DFT (r2SCAN) predicts that HfTi2Fe3 (P4/mmm) has a Hf 5d partial density of states at the Fermi level per eV per Hf atom of 0.13, a Ti 3d partial density of states at the Fermi level per eV per Ti atom of 0.17 and a Fe 3d partial density of states at the Fermi level per eV per Fe atom of 0.18.
DFT (r2SCAN) predicts that PrCd2 (P6/mmm) has a Pr 5d partial density of states at the Fermi level per eV per Pr atom of 1.44 and a Cd 4d partial density of states at the Fermi level per eV per Cd atom of 0.013.
DFT (r2SCAN) gives Y4InGa3 (Pmm2) an Y 4d partial density of states at the Fermi level per eV per Y atom of 0.78, an In 5s partial density of states at the Fermi level per eV per In atom of 0.009, an In 5p partial density of states at the Fermi level per eV per In atom of 0.29, a Ga 4s partial density of states at the Fermi level per eV per Ga atom of 0.007 and a Ga 4p partial density of states at the Fermi level per eV per Ga atom of 0.25.
DFT (r2SCAN) predicts that Y4Fe2Ga5 (P2/m) has an Y 4d partial density of states at the Fermi level per eV per Y atom of 0.66, a Fe 3d partial density of states at the Fermi level per eV per Fe atom of 0.69, a Ga 4s partial density of states at the Fermi level per eV per Ga atom of 0.033 and a Ga 4p partial density of states at the Fermi level per eV per Ga atom of 0.33.
DFT (r2SCAN) gives Mg3Au4Al4 (Immm) an Au 5d partial density of states at the Fermi level per eV per Au atom of 0.061 and an Al 3p partial density of states at the Fermi level per eV per Al atom of 0.43.
DFT (r2SCAN) gives breithauptite (nickel antimonide) a Ni 3d partial density of states at the Fermi level per eV per Ni atom of 0.43, a Sb 5s partial density of states at the Fermi level per eV per Sb atom of 0.071 and a Sb 5p partial density of states at the Fermi level per eV per Sb atom of 0.31.
DFT (r2SCAN) gives CuYZr (Cmcm) an Y 4d partial density of states at the Fermi level per eV per Y atom of 1.20, a Zr 4d partial density of states at the Fermi level per eV per Zr atom of 1.34 and a Cu 3d partial density of states at the Fermi level per eV per Cu atom of 0.083.
r2SCAN+rVV10 gives As$_{6}$BaPb$_{8}$ (R-3) a Ba 5d partial density of states at the Fermi level per eV per Ba atom of 0.012, a Pb 6s partial density of states at the Fermi level per eV per Pb atom of 0.006, a Pb 6p partial density of states at the Fermi level per eV per Pb atom of 0.026, an As 4s partial density of states at the Fermi level per eV per As atom of 0.008 and an As 4p partial density of states at the Fermi level per eV per As atom of 0.021.
DFT (r2SCAN) predicts that Cu$_{2}$Pd$_{5}$Ti (Pbam) has a Ti 3d partial density of states at the Fermi level per eV per Ti atom of 0.67, a Pd 4d partial density of states at the Fermi level per eV per Pd atom of 0.21 and a Cu 3d partial density of states at the Fermi level per eV per Cu atom of 0.087.
DFT (r2SCAN) predicts that AuFrGa (Cmce) has an Au 5d partial density of states at the Fermi level per eV per Au atom of 0.006, a Ga 4s partial density of states at the Fermi level per eV per Ga atom of 0.00 and a Ga 4p partial density of states at the Fermi level per eV per Ga atom of 0.068.
DFT (r2SCAN) gives ordered Mg$_{0.6}$Zn$_{0.4}$ (P4$_{2}$/mnm) a Zn 3d partial density of states at the Fermi level per eV per Zn atom of 0.005.
DFT (r2SCAN) gives AuS$_{3}$ScSr (P2$_{1}$/m) a Sr 4d partial density of states at the Fermi level per eV per Sr atom of 0.007, an Au 5d partial density of states at the Fermi level per eV per Au atom of 0.032, a Sc 3d partial density of states at the Fermi level per eV per Sc atom of 0.009 and a S 3p partial density of states at the Fermi level per eV per S atom of 0.019.
DFT (r2SCAN) gives HfPd$_{2}$Zn (Pmmn) a Hf 5d partial density of states at the Fermi level per eV per Hf atom of 0.88, a Pd 4d partial density of states at the Fermi level per eV per Pd atom of 0.20 and a Zn 3d partial density of states at the Fermi level per eV per Zn atom of 0.012.
r2SCAN+rVV10 gives CuPS$_{3}$ (C2/m) a Cu 3d partial density of states at the Fermi level per eV per Cu atom of 0.58, a P 3p partial density of states at the Fermi level per eV per P atom of 0.027 and a S 3p partial density of states at the Fermi level per eV per S atom of 0.35.
DFT (r2SCAN) gives NiRuScZn (Pmmm) a Sc 3d partial density of states at the Fermi level per eV per Sc atom of 0.26, a Ni 3d partial density of states at the Fermi level per eV per Ni atom of 0.32, a Ru 4d partial density of states at the Fermi level per eV per Ru atom of 0.69 and a Zn 3d partial density of states at the Fermi level per eV per Zn atom of 0.019.
DFT (r2SCAN) predicts that FePt$_{6}$W (C2/m) has a W 5d partial density of states at the Fermi level per eV per W atom of 0.88, a Fe 3d partial density of states at the Fermi level per eV per Fe atom of 0.70 and a Pt 5d partial density of states at the Fermi level per eV per Pt atom of 0.44.